DFT results

* ordered Sn0.25Si0.75O2 in P1, no. 1: DFT (r2SCAN) volume 18.9 Å³ per atom
* Pt3NiSi4 in Pmc21, +1.5% biaxial strain in the (001) plane, other dimensions held: SevenNet-l3i5 (machine-learned potential) energy relative to the unstrained cell 7.135 meV/atom, mean in-plane stress, positive in tension 5.055 GPa
* TaNb2N3 in P-6m2, +2% uniaxial strain along [11-20], other dimensions held: DFT-PBEsol density of states within about 0.2 eV of the Fermi level 0.091 states/eV per atom, energy relative to the unstrained cell 7.615 meV/atom, uniaxial stress, positive in tension 11.64 GPa
* ordered CuIn0.5Al0.5O2 in P2/m, no. 10, [010] axis strained uniaxially by +1.5%: DFT-PBEsol volume 11.8 Å³ per atom
* 2H-SiC in P63mc, no. 186, biaxial ε_∥ = +0.75%, (10-10) plane: Vashishta (force field) energy relative to the unstrained cell 1.525 meV/atom, mean in-plane stress, positive in tension 3.212 GPa
* ordered Sn0.5Si0.5O2 in C2, no. 5: DFT-PBEsol mean electron effective mass 0.63 electron masses
* La1 Na1 O6 Zr2 in P4/mmm, no. 123, at 16 GPa: DFT-PBE (remark: doubtful) mean electron effective mass 0.59 electron masses
* Ga2SeS, sheet, +2% biaxial strain in its plane: DFT-PBE calculated smallest direct gap 1.745 eV
* rutile TiO2, [001] axis strained uniaxially by -0.8%: PET-OMat-S (machine-learned potential) energy relative to the unstrained cell 0.755 meV/atom, uniaxial stress, positive in tension -2.906 GPa
* S2 Zr1 in Pca21, no. 29, +1.5% strain along the [100] axis, no transverse cell relaxation: DFT-PBEsol mean electron effective mass 0.77 electron masses
* ordered Ta0.75Nb0.25NO in Cm, no. 8, -3% biaxial strain parallel to (100), zero out-of-plane strain: DFT (r2SCAN) hole mass (harmonic mean over directions) 1.011 m_e, mean in-plane stress, positive in tension -18.15 GPa
* ReO3-type AlF3, biaxial ε_∥ = +1%, (001) plane: WC energy relative to the unstrained cell 2.434 meV/atom, mean in-plane stress, positive in tension 3.144 GPa
* In1 Lu1 Pd1 in P-62m, no. 189, biaxial ε_∥ = -2%, (0001) plane: DFT-PBEsol volume 20.1 Å³ per atom
* Cu1 Ir2 in I4/mcm, no. 140: DFT-PBEsol density 18.42 g/cm³, mean distance to the nearest neighbour 2.391 Å, lattice constant a 6.113 Å, lattice constant c 4.324 Å, mean distance from the Ir site to its 5 nearest neighbours 2.566 Å
* FePd in P-6m2: DFT-PBEsol (remark: without LO-TO splitting) highest zone-center phonon frequency 239 cm⁻¹
* ordered Sn0.25Si0.25Ge0.5 in R3m, no. 160, [0001] axis strained uniaxially by +1.6%: revTPSS density of states within about 0.2 eV of the Fermi level 0.061 states/eV per atom, energy relative to the unstrained cell 2.327 meV/atom, uniaxial stress, positive in tension 1.817 GPa